harmonic transition-state theory on RPBE//rev-vdW-DF2 predicts that the reaction Ru(C6H6)(chd)* → Ru(cyclo[CH2CHCHCHCHCH])(C6H6)* + H* on Ru(0001) (chd: 1,3-cyclohexadiene) (remark: an adsorbate's ring lies on the surface, and has nearly left its metal) has a 300 °C reverse rate constant per site at unit coverages, log10(k/s⁻¹) of -4.0.